Computed values

formula	case	method	remark	mean energy of the second-lowest majority-spin Ce f level in the conduction band (above the valence band edge) [eV]	bottom of the second-lowest majority-spin Ce f level in the conduction band (above the valence band edge) [eV]	top of the second-lowest majority-spin Ce f level in the conduction band (above the valence band edge) [eV]	filling of the second-lowest majority-spin Ce f level in the conduction band [%]	share on Ce of the second-lowest majority-spin Ce f level in the conduction band [%]
cubic SrTiO3 (Pm-3m) with Ce/(Ce+Sr) = 6.25% (1.0×10²¹ cm⁻³)	periodic array of neutral dopants, at the undoped r2SCAN lattice, no spin-orbit coupling	TASK on r2SCAN geometries	not checked against measurements; forms that distort the whole host were lower	3.79	3.67	4.04	0.0	71